DFT results

Crystal, Space group, Case, Theory, Remark, Result
Al8Mo3, C2/m, "Mo on Al's site paired with one Al vacancy, cell with β = 101°", r²SCAN, not checked against measurements; a lower path may exist; uses lower magnetic states in which it wasn't relaxed, "migration volume ΔV_m along [010] 1.1 Å^3; effective attempt frequency ν* from the Vineyard formula, b direction 18 THz; unstable-mode frequency (magnitude) at the saddle point for diffusion along the b axis 2.7 THz"
tetragonal Ta2Si, I4/mcm, Ta–Si vacancy pair, r²SCAN, not checked against measurements, migration volume ΔV_m along [001] -3.6 Å^3; Vineyard attempt frequency along c 140 THz; magnitude of the imaginary frequency at the saddle point along c 3.1 THz
orthorhombic TiSi, Pnma, vacant silicon site, r²SCAN, not checked against measurements; uses lower magnetic states in which it wasn't relaxed, "migration volume ΔV_m along [010] 0.0 Å^3; effective attempt frequency ν* from the Vineyard formula, b direction 8.0 THz; unstable-mode frequency (magnitude) at the saddle point for diffusion along the b axis 4.6 THz"
tetragonal Mo5Si3, I4/mcm, vacant molybdenum site, r²SCAN, not checked against measurements; a lower path may exist, "activation volume of migration in the basal plane 10.2 Å^3; ν* (Vineyard), ⊥ c 10 THz; modulus of the saddle-point imaginary phonon frequency for migration perpendicular to the c axis 1.8 THz"